Simulation summary

## methyl-functionalized amorphous SiO₂ (model of SiOCH) with 2.8 Si-CH₃/nm² and 1.4 OH/nm², reaction [C4H12NSi]* + Ru(PhEt)(Et-chd) → [C4H12NSi]Ru(PhEt)* + Et-chd (Ru(PhEt)(Et-chd) = (1-ethyl-1,4-cyclohexadiene)(ethylbenzene)ruthenium) at a full inhibitor layer of bis(dimethylamino)dimethylsilane (bound by SiMe2(NMe2)2 + H* → SiC4H12N* + C2H7N; 0.7 per nm²), in-plane cell area 1.45 nm², pressure of the gas 10 Pa
transition-state theory on rev-vdW-DF2//r2SCAN+rVV10 results
remark: not checked against measurements; from a constrained structure, not a true saddle; one patch of a glass that a learned potential made; the slab may have a lower form; with estimated vibrations
log10 of the rate constant of the reaction from the adsorbed state in s⁻¹ (250 °C): -14.9

## Si(100)-(2×1), with one H on each dimer atom, carrying the product of MoO2Br2 → MoOBr2(H)* + O* (with what it took from the surface in brackets), reaction MoHOBr2* + H2 → MoH2Br2(OH)*, 1.18 nm² cell, gas at 10 Pa
transition-state theory on optB88-vdW//r2SCAN+rVV10 results
remark: not checked against measurements; a higher saddle may lie on the way; with estimated vibrations
log10 of the rate constant of the reaction from the adsorbed state in s⁻¹ (250 °C): -5.1

## amorphous Si₃N₄ with 4.3 NH₂ and 4.3 NH per 100 Å² of surface, reaction N-H* + AlMe2(OiPr) → N-AlMe(OiPr)* + CH4 (AlMe2(OiPr) = isopropoxodimethylaluminium), in-plane cell area 1.16 nm², pressure of the gas 10 Pa
transition-state theory on HSE06-D3(BJ)//r2SCAN+rVV10 results
remark: r2SCAN+rVV10 missed its lab check on sticking probabilities; its edge-sharing tetrahedra may be unusually reactive; one patch of a glass that a learned potential made; the slab has a lower form; with estimated vibrations
log10 of the rate constant of the reaction from the adsorbed state in s⁻¹ (250 °C): 0.2

## TiN(111) ending in a complete oxygen layer at the would-be nitrogen sites, with every third O atom bonded to H, reaction O-H* + Ru(chd)(CO)3 → O-Ru(CO)3(chd·H)* (Ru(chd)(CO)3 = tricarbonyl(1,3-cyclohexadiene)ruthenium), in-plane cell area 0.93 nm², pressure of the gas 10 Pa
transition-state theory on optB88-vdW//r2SCAN+rVV10 results
remark: r2SCAN+rVV10 missed its lab check on sticking probabilities; with estimated vibrations
log10 of the rate constant of the reaction from the adsorbed state in s⁻¹ (250 °C): -5.2

## amorphous Al₂O₃ surface with an OH density of 7.2 nm⁻², reaction MoCl5 → MoCl4* + Cl* at a full inhibitor layer of butylphosphonic acid (bound by BuPO3H2 + OH* → PC4H10O3* + H2O; 5.4 per nm²), in-plane cell area 1.11 nm², pressure of the gas 10 Pa
transition-state theory on HSE06-D3(BJ)//r2SCAN+rVV10 results
remark: not checked against measurements; from a constrained structure, not a true saddle; one patch of a glass that a learned potential made; the reference layer relaxed to a lower form; the slab has a lower form; with estimated vibrations
log10 of the rate constant of the reaction from the adsorbed state in s⁻¹ (400 °C): -63.5

## bare tungsten(110), reaction C2H5O* + H2O → EtOH + OH* at a full inhibitor layer of ethanol (bound by EtOH → C2H5O* + ½ H2; 6.7 per nm²), in-plane cell area 1.48 nm², pressure of the gas 10 Pa
transition-state theory on optB88-vdW//r2SCAN+rVV10 results
remark: r2SCAN+rVV10 missed its lab check on layers' densities and losses; includes a rearrangement of the surface
log10 of the rate constant of the reaction from the adsorbed state in s⁻¹ (250 °C): 13.0

## bare ruthenium(0001), reaction SiH2(NEt2)2 → SiH2(NEt2)2* (between the inhibitors; SiH2(NEt2)2 = bis(diethylamino)silane) at a full inhibitor layer of (dimethylamino)trimethylsilane (bound by SiMe3(NMe2) → SiC5H14N* + ½ H2; 1.9 per nm²), in-plane cell area 1.57 nm², pressure of the gas 10 Pa
transition-state theory on rev-vdW-DF2//r2SCAN+rVV10 results
remark: not checked against measurements; from a constrained structure, not a true saddle; the inhibitors move aside, over an unknown barrier; the top may be a constrained point on the way into the layer; with estimated vibrations
log10 of the rate constant of the reaction from the adsorbed state in s⁻¹ (250 °C): 5.0

## bare molybdenum(110), reaction Mo(cht)(CO)3 → Mo(cht)(CO)2* + CO* (Mo(cht)(CO)3 = tricarbonyl(cycloheptatriene)molybdenum) at a full inhibitor layer of butylphosphonic acid (bound by BuPO3H2 → PC4H10O3* + ½ H2; 5.9 per nm²), less one molecule per cell,, in-plane cell area 1.54 nm², pressure of the gas 10 Pa
transition-state theory on optB88-vdW//r2SCAN+rVV10 results
remark: not checked against measurements; from a constrained structure, not a true saddle; the inhibitors move aside, over an unknown barrier; the reference layer relaxed to a lower form; with estimated vibrations
log10 of the rate constant of the reaction from the adsorbed state in s⁻¹ (250 °C): -64.5

## amorphous HfO₂ surface with an OH density of 6.7 nm⁻², reaction O-H* + MoO2Cl2 → O-MoO2Cl* + HCl at a full inhibitor layer of butylphosphonic acid (bound by BuPO3H2 + OH* → PC4H10O3* + H2O; 3.3 per nm²), in-plane cell area 1.19 nm², pressure of the gas 10 Pa
transition-state theory on HSE06-D3(BJ)//r2SCAN+rVV10 results
remark: not checked against measurements; one patch of a glass that a learned potential made; with estimated vibrations
log10 of the rate constant of the reaction from the adsorbed state in s⁻¹ (400 °C): 6.7

## amorphous MoO₃, OH coverage 4.1 nm⁻² (native MoOx model), reaction HfCl4 → HfCl3* + Cl*, in-plane cell area 1.46 nm², pressure of the gas 10 Pa
transition-state theory on HSE06-D3(BJ)//r2SCAN+rVV10 results
remark: r2SCAN+rVV10 missed its lab check on sticking probabilities; an upper limit; from a constrained structure, not a true saddle; one patch of a glass that a learned potential made; with estimated vibrations
log10 of the rate constant of the reaction from the adsorbed state in s⁻¹ (250 °C): 7.7

## bare Co(0001), reaction Ru(EtCp)2 → Ru(EtCp)* + EtCp* (Ru(EtCp)2 = bis(ethylcyclopentadienyl)ruthenium) at a full inhibitor layer of 3-hexyne (bound by hexyne → C6H9* + ½ H2; 3.4 per nm²), less one molecule per cell,, 1.47 nm² cell, gas at 10 Pa
transition-state theory on rev-vdW-DF2//r2SCAN+rVV10 results
remark: not checked against measurements; from a constrained structure, not a true saddle; with estimated vibrations
log10 of the rate constant of the reaction from the adsorbed state in s⁻¹ (250 °C): -13.7